L12 Pt3Cu (Pm-3m), neutral Pt vacancy | r2SCAN+rVV10 | change in total cell magnetization due to one vacancy: 0.00 Bohr magnetons
LaAu11Ga (C2/m), V_Ga⁰ defect | r²SCAN | change in total cell magnetization due to one vacancy: 0.00 Bohr magnetons
CaNi2Fe(PO4)3 (Imma), V_O⁰ defect | r2SCAN+U | change in total cell magnetization due to one vacancy: 2 Bohr magnetons
Ca2PtN2 (Immm), V_N⁰ defect | r2SCAN+rVV10 | change in total cell magnetization due to one vacancy: 0.72 Bohr magnetons
Fe5Si (P-3m1), neutral Fe vacancy | r²SCAN | change in total cell magnetization due to one vacancy: -1.87 Bohr magnetons
α-silver gallate, V_O⁰ defect | HSE06 | change in total cell magnetization due to one vacancy: 0.00 Bohr magnetons
ordered InSe0.5S0.5 (P3m1), V_Se⁰ defect | r2SCAN+rVV10 | change in total cell magnetization due to one vacancy: 0.00 Bohr magnetons
Zr8ON2 (C2/m), neutral N vacancy | r²SCAN | change in total cell magnetization due to one vacancy: 0.00 Bohr magnetons
CdAlSbSe (R3m), neutral Se vacancy | r2SCAN+rVV10 | change in total cell magnetization due to one vacancy: 0.00 Bohr magnetons
Ruddlesden–Popper K2SrTa2O7, V_O⁰ defect | r²SCAN | change in total cell magnetization due to one vacancy: 0.00 Bohr magnetons
GeTe2 (I-42d), neutral Ge vacancy | r2SCAN+rVV10 | change in total cell magnetization due to one vacancy: 0.00 Bohr magnetons
CsYZnTe3 (Cmcm), V_Zn⁰ defect | r²SCAN | change in total cell magnetization due to one vacancy: 0.00 Bohr magnetons
ScIn(PO4)2 (C2/m), V_O⁰ defect | HSE06 | change in total cell magnetization due to one vacancy: 0.00 Bohr magnetons
Mg3Rh2Cd3 (R3m), neutral Mg vacancy | r²SCAN | change in total cell magnetization due to one vacancy: 0.00 Bohr magnetons
Mg5Au2 (Ibam), V_Mg⁰ defect | r²SCAN | change in total cell magnetization due to one vacancy: 0.00 Bohr magnetons
Ho5Tl4 (P63/mcm), neutral Tl vacancy | PBEsol (remark: 4f moments left out) | change in total cell magnetization due to one vacancy: 0.00 Bohr magnetons
InTi4N3 (P63/mmc), V_N⁰ defect | r²SCAN | change in total cell magnetization due to one vacancy: 0.00 Bohr magnetons
Bi4As2Se3 (P-3m1), neutral Se vacancy | r²SCAN | change in total cell magnetization due to one vacancy: 0.00 Bohr magnetons
Pt2CuSn (P4/mmm), V_Sn⁰ defect | r²SCAN | change in total cell magnetization due to one vacancy: 0.00 Bohr magnetons
Li4Rh8SbTe3 (Pm-3m), neutral Sb vacancy | r2SCAN+rVV10 | change in total cell magnetization due to one vacancy: -4.46 Bohr magnetons
TlZn3GaO6 (R3m), V_Zn⁰ defect | r²SCAN | change in total cell magnetization due to one vacancy: 1.92 Bohr magnetons
Ag2ZnIn2S5 (Cm), V_In⁰ defect | r²SCAN | change in total cell magnetization due to one vacancy: 2.05 Bohr magnetons
Ni12Pt3Al (P4/mmm), V_Ni⁰ defect | r²SCAN | change in total cell magnetization due to one vacancy: -0.41 Bohr magnetons
hafnium lead carbide (Hf2PbC) (P63/mmc), V_C⁰ defect | r²SCAN | change in total cell magnetization due to one vacancy: 0.00 Bohr magnetons